Computed values

1. copper tantalum telluride [P-43m], Dy atom occupying a Cu lattice site, at the allowed chemical potentials that minimize its formation energy: r2SCAN+rVV10 with HSE06 band edges ΔE_f(q = +2) with the Fermi energy at the VBM 1.41 eV, ΔE_f(q = +1) with the Fermi energy at the VBM 1.89 eV, ΔE_f(q = 0) with the Fermi energy at the VBM 3.08 eV, ΔE_f(q = -1) with the Fermi energy at the VBM 4.64 eV, ΔE_f(q = -2) with the Fermi energy at the VBM 6.80 eV